First-principles data

Al(NMe2)3 adsorbed on Ru(0001), with a quarter layer of O in hcp hollows (2×2), intact molecule, surface coverage 0.99 nm^-2
functional: rev-vdW-DF2
shortest adsorbate–surface Al–O distance: 1.83 Å

AlMe2F adsorbed on α-cristobalite SiO2(101) with 4.9 single silanols per nm², intact molecule, surface coverage 0.61 nm^-2
functional: r2SCAN+rVV10
shortest adsorbate–surface Al–O distance: 1.95 Å
shortest H···F hydrogen-bond distance (surface O-H donor): 1.68 Å
maximum change in Al–F bond length upon adsorption: 0.079 Å
maximum change in Al–C bond length upon adsorption: 0.010 Å

AlMe2Cl adsorbed on amorphous Si2N2O with 1.7 NH2, 3.4 OH and 3.4 NH per nm², intact molecule, surface coverage 0.85 nm^-2
functional: r2SCAN+rVV10
remark: one small patch, and a learned potential made the glass; the surface is metastable, as it has a lower form
shortest adsorbate–surface Al–O distance: 1.91 Å
shortest H···Cl hydrogen-bond distance (surface O-H donor): 2.09 Å
maximum change in Al–Cl bond length upon adsorption: 0.096 Å
maximum change in Al–C bond length upon adsorption: 0.029 Å

AlMe2(OiPr) adsorbed on hydroxylated wurtzite ZnO(10-10), with 3.0 terminal OH, 3.0 bridging OH and 3.0 H2O per nm², intact molecule, surface coverage 0.75 nm^-2
functional: r2SCAN+rVV10
shortest adsorbate–surface Al–O distance: 1.84 Å
O-H(surf)···O hydrogen bond length (shortest, H···O): 1.48 Å
maximum change in Al–O bond length upon adsorption: 0.080 Å
maximum change in Al–C bond length upon adsorption: 0.046 Å
maximum change in C–O bond length upon adsorption: 0.010 Å